Compound	Symmetry	Method	Bulk modulus [GPa]
GaBiO<sub>4</sub>	Cmmm	DFT-PBEsol	168